Task: estimate the RPBE on rescaled rev-vdW-DF2 geometries result for interstitial F beneath the Si-terminated C49-TiSi2(021) surface (axes a < c < b, the most weakly bound atom of an adsorbed layer of 9.8 F atoms/nm² (8 per cell), with the others left on the surface, most stable site 2.37 to 4.73 Å deep) (remark: the same calculation in rev-vdW-DF2 missed its lab check on pure metals; the real surface would probably be partly covered by its own adatoms).
Answer: energy relative to F on the surface 3.46 eV

Task: estimate the PBE0-D3(BJ)/SMD//B3LYP-D4 result for the aqueous Si(OH)2F-OSiH3 + HF2⁻ reaction (Si–O cleavage, SiO2 cluster model) (+1 explicit H2O, [etchant] = 1 M, associative route) (remark: this method missed its lab check; the change with temperature is unreliable; with so few waters the barrier may be far off).
Answer: log10 of the Eyring rate per bond in s⁻¹ (80 °C, 1 mol/L of etchant) 6.0

Task: estimate the r2SCAN+rVV10 result for Mg ad-cluster of 4 atoms on Cu(100) (lowest-energy flat-lying configuration).
Answer: shortest Mg-Mg distance within the cluster 3.37 Å, shortest distance to a surface Cu atom 2.58 Å, net Bader charge on the cluster 4.18 e, net Hirshfeld spin moment on the cluster 0.0 μB and adhesion energy against the free cluster frozen in this shape (positive if bound) 7.95 eV

Q: What does r2SCAN meta-GGA give for an O atom (bonded to 1 In, 1 Ga and 1 Zn; to 1 In, 2 Ga and 1 Zn without the defect; 3.93 Å from the defect) at interstitial H (charge +1; as a hydroxyl; nearest metals Ga at 2.4 Å, Zn at 2.6 Å, Ga at 2.7 Å, Ga at 2.9 Å and Zn at 3.0 Å) in In-Ga-Zn oxide (amorphous, 1:3:2 metal atomic ratio) (remark: such values missed their lab check; a learned potential made the glass)?
A: The quadrupole coupling C_Q of ¹⁷O is 2.94 MHz and the field-gradient asymmetry η is 0.28.

Q: What does rev-vdW-DF2 give for monolayer WSe2 on a polar monolayer of CuBiP2Se6 (2×2 on 1×1 cells, the polar layer strained to fit, as the polar layer's dipole switches from away from WSe2 to toward it) (remark: not checked against measurements)?
A: The change in the electrostatic potential step (vacuum above minus below) is 0.638 V and the change in the mean electrostatic potential at WSe2's atoms relative to the polar layer's is 0.339 V.

Task: estimate the HSE06 on r2SCAN geometries result for a Zn atom (bonded to 4 O at 1.91 to 2.03 Å) in amorphous Ga-Zn oxide (Ga:Zn = 5:1) (defect-free, quenched sample 3) (remark: such values missed their lab check; a learned potential made the glass).
Answer: quadrupole coupling C_Q of ⁶⁷Zn -17.3 MHz

Q: What does rev-vdW-DF2 give for the reaction Si3H8* → SiH3SiH2* + SiH3* on Ru/Si-terminated CsCl-type RuSi(110) precovered with 6.2 CO per nm² (periodic surface cell of 0.97 square nanometres) (remark: the barrier may be too high, as the path starts above the reactants' lowest state; the saddle has no imaginary mode on a rigid slab; the surface itself rearranges)?
A: The Si-Si distance in the transition state (breaking bond) is 2.64 Å, the net Bader charge on the adsorbate in the transition state is 0.27 e and the zero-point correction to the forward barrier is 0.01 eV.

Q: What does r2SCAN meta-GGA give for a Ga atom (bonded to 4 O at 1.84 to 1.89 Å) in In-Ga-Zn oxide (amorphous, 2:1:2 metal atomic ratio) (pristine, quenched model 5) (remark: such values missed their lab check; a learned potential made the glass)?
A: The quadrupole coupling C_Q of ⁷¹Ga is 27.0 MHz and the field-gradient asymmetry η is 0.04.